zincite (ZnO), Ag_Zn–N_O pair, charge +2, spin 1, about Cs symmetry, nucleus: Zn with 3 O at 1.91 to 1.93 Å and 1 N at 2.05 Å, 2.05 Å from the atom with the most spin / PBEsol on HSE06 geometries / quadrupole coupling eQVzz/h of ⁶⁷Zn 35.7 MHz / net spin on the atom (in its Voronoi cell) 0.048 electrons